PBEsol gives NaInO₂ (R-3m, No. 166) a mean high-frequency relative permittivity of 3.916 and a directionally averaged long-wavelength refractive index of 1.979.

SevenNet-l3i5 (machine-learned potential) predicts that Mo₂CoNi (Pmmm, No. 47) has a volume of 13.1 Å3/atom.